Within DFT (PBEsol), In₃Rh₂ in P3̄m1 is found to have a density of states within about 0.2 eV of the Fermi energy of 0.643 states/eV per atom.
GaZn₂Rh in P4/mmm (same cell size and shape as RhCu₂Ga) was studied in HSE06 hybrid DFT, where its density of states within about 0.2 eV of the Fermi energy equals 0.290 states/eV per atom and its average Fermi velocity equals 9.948 10⁵ m/s.
Y3Ag2 in Cmmm was studied in SOGGA, where its density of states within about 0.2 eV of the Fermi energy equals 0.932 states/eV per atom.
Within HSE06 hybrid DFT, ScYSi₂ in Amm2 is found to have a density of states within about 0.2 eV of the Fermi energy of 0.425 states/eV per atom and an average Fermi velocity of 5.386 10⁵ m/s.
GaCu₂CaSi in I4mm (same cell size and shape as CaRh₂GaSi) was studied in HSE06 hybrid DFT, where its density of states within about 0.2 eV of the Fermi energy equals 0.322 states/eV per atom.
ZrSeTe in P-3m1 was studied in DFT-LDA, where its density of states within about 0.2 eV of the Fermi energy equals 0.304 states/eV per atom.
Sn₂Au₂La in I4/mmm was studied in DFT (PBEsol), where its density of states within about 0.2 eV of the Fermi energy equals 0.325 states/eV per atom.
Within HSE06 hybrid DFT, Al₃GaN₃As in P3m1 (-2.4% (0001) biaxial strain, out-of-plane dimension fixed) is found to have a density of states within about 0.2 eV of the Fermi energy of 0.081 states/eV per atom and an average in-plane stress (tensile positive) of -9.163 GPa.